Computed values

Q: What does r²SCAN give for rhombohedral Sc4Mg3O9 (R3)?
A: The mass per unit volume is 3.59 g/cm3, the formation energy with respect to competing phases is 176 meV per atom and the cohesive energy (E_coh) is 6.28 eV per atom.

Q: What does r²SCAN give for NiRh3Al4 (P4/mmm)?
A: The mass per unit volume is 7.67 g/cm3, the formation energy with respect to competing phases is 13 meV per atom, the cohesive energy (E_coh) is 5.45 eV per atom and the D(E_F) is 0.38 per eV per atom.

Q: What does r²SCAN give for Pd3AuSn2 (P-3m1)?
A: The mass per unit volume is 12.04 g/cm3, the formation energy with respect to competing phases is 46 meV per atom, the cohesive energy (E_coh) is 4.09 eV per atom and the D(E_F) is 0.38 per eV per atom.

Task: estimate the r²SCAN result for BaSrCaSeO6 (F-43m).
Answer: mass per unit volume 5.48 g/cm3, formation energy with respect to competing phases 10 meV per atom and cohesive energy (E_coh) 4.91 eV per atom